DFT results

WVCeKO6 (space group Cm) by r2SCAN+U → energy above hull 46 meV/atom, density 6.86 g/cm³
La4HfAs5 (space group I4) by r2SCAN+rVV10 → unscreened plasma energy of free electrons 2.79 eV, least unscreened plasma energy over polarisations 2.73 eV, lowest plasmon 0.88 eV, width of clear window above plasmon 0.00 eV, sunlight absorbed by an opaque piece 63 %, daylight through a 10 nm film 38 %
C12H10N6 (space group P-1) by r2SCAN+rVV10 → mean electron effective mass 2.20 m_e
TiAuF6 (space group C2/m) by r2SCAN+U+rVV10 → electron mass (along b) 9.6 m_e, electron mass (along c) 15 m_e
GeSb4S7 (space group P21/m) by HSE06 → calculated least direct gap 1.75 eV, calculated band gap with spin-orbit coupling 1.59 eV, calculated least direct gap with spin-orbit coupling 1.71 eV
GaPtFeTi (space group F-43m) by r2SCAN → colour CIELAB (L*) 75, colour CIELAB (a*) -1, colour CIELAB (b*) -5, colour CIELAB (C*) 6
MnNa2P5O15 (space group P21/m) by r2SCAN+U → quadrupole coupling size (Mn) 31.2 MHz, highest NQR line (Mn) 9.26 MHz
Li3At2Cl (space group Imm2) by r2SCAN+rVV10 → calculated band gap 3.6 eV